HSE03 gives a (001) slab of Sc8Ta in I4/mmm, No. 139 (4.5 Å film) a density of states N(E) averaged over approximately E_F ± 0.2 eV of 1.397 states/eV per atom.
HSE predicts that a neutral Ir vacancy in IrAlO4 in I41md (48-atom cell) has a density of states N(E) averaged over approximately E_F ± 0.4 eV of 0.234 states/eV per atom.
HSE predicts that a (11-20) slab of LiN3 in R-3m, No. 166 (4.9 Å film) has a surface formation energy of 0.14 J m-2.
DFT-LDA predicts that a neutral vacancy on the gallium sublattice (VGa) (site 4 of 7) in Ga7N2P2As3 in P1, No. 1 (28-atom cell, from the pure elements) (remark: doubtful: it includes the strain energy of another functional's geometry) has a formation energy E_f of 2.96 eV.
GW (G0W0 from r²SCAN) predicts that Bi2Te3 in R3m, No. 160 has a computed direct gap E_g,dir of 0.706 eV. Experiment gives Bi2Te3 (R-3m) a smallest direct gap of 0.18 eV.
GGA-PBEsol predicts that a (100) slab of BaCoSi in P4/nmm, No. 129 (3.9 Å film) has a magnetic moment per atom of 0.00 μB per atom.
HSE gives AuAg2In in I4/mmm, No. 139 a density of states N(E) averaged over approximately E_F ± 0.2 eV of 0.257 states/eV per atom and a mean Fermi velocity ⟨v_F⟩ of 13.14 10⁵ m/s.
r²SCAN predicts that a (11-20)-oriented film of Fe6Co (about 10 Å thick ({321} on the underlying cubic axes), with Ru for the outermost Fe) has a magnetic moment per atom of 2.40 μB per atom.
r²SCAN-L gives an arsenic-for-tellurium substitution (AsTe) (next to 4 Ge and 2 Sn) in Sn3Ge3Se4Te2 in Cm, No. 8 (1 in 6) (remark: doubtful: it includes the strain energy of another functional's geometry) a substitutional energy of 0.58 eV.
HSE predicts that Ga4Al2As3Sb3 in P3m1 has a computed widest band gap in the vicinity of the Fermi level of 0.366 eV and a computed energy of the lowest unoccupied state relative to the highest occupied state of 0.366 eV.
r²SCAN gives BeAg2SnSe4 in I-42m a length of lattice vector a of 5.555 Å and a unit-cell parameter c of 12.69 Å.
PET-OMAD-S+D3(BJ) (machine-learned potential) predicts that GaAl5GeBN8 in Fmm2, No. 42 (far pair) has a pair binding energy (negative = bound) of 1.665 eV.
HSE predicts that the (100) surface of Rb2AgAuH6 in I4/mmm (5.8 Å film) has a slab thickness between the outermost nuclei of 5.262 Å and a closest atom–atom distance of 1.628 Å.
HSE gives Sc5Fe in P-1, No. 2 a density of states N(E) averaged over approximately E_F ± 0.4 eV of 0.732 states/eV per atom.
MS-PBEl gives Ir substituting for Sr (6-fold site) in Sr3SiO5 in P4/ncc (1 in 12) a total spin moment per cell of 1 μ_B and a maximum atom-resolved spin moment of 0.730 μ_B.
GGA-PBEsol gives a phosphorus-for-arsenic substitution (PAs) (site 4 of 4) in Zr7As4 in P-1, No. 2 (1 in 16) a substitutional energy of -0.48 eV.